First-principles data

* TlTaF6 (R-3m): HSE electron effective mass 1.98 m_0
* Ag3CuO8Sc4 (Imm2): GGA-PBEsol electron effective mass 0.65 m_0
* ClFH8N2 (F-43m): rVV10 electron effective mass 0.44 m_0
* H2SSe3V2 (Pm): vdW-DF2 (remark: doubtful) electron effective mass 1.17 m_0
* Cu2MoSe4 (I-42m), sheet, 1 layer: DFT-LDA electron effective mass 1.00 m_0
* Ag2CuFr3Sb2 (C2/m): r2SCAN+SOC electron effective mass 0.34 m_0
* ordered MgGa0.5In1.5O4 (R3m): LAK electron effective mass 0.26 m_0
* Bi2F8Ni (C2/m): r2SCAN+rVV10 (remark: not the ground state; doubtful) electron effective mass 7.81 m_0
* GeH3K (P2_1/m): MVS electron effective mass 0.60 m_0
* AgAsLi2S4 (I-42m): MVS electron effective mass 0.63 m_0
* CsF6I (R-3): HISS electron effective mass 2.26 m_0
* Li8SrCaBi4 (P2/m): LDA (VWN) (remark: doubtful) electron effective mass 0.32 m_0
* CuLi5O4 (P-1): r2SCAN+D3(BJ) (remark: doubtful) electron effective mass 1.40 m_0
* AgBi2FS3 (P2_1/m): GGA-PBEsol electron effective mass 0.51 m_0
* Ga5InS2Te4 (Cm), freestanding sheet, 3-layer-thick film: r2SCAN+D3(BJ) electron effective mass 0.32 m_0
* CaCdMg2SeTe3 (Immm): HSE electron effective mass 0.23 m_0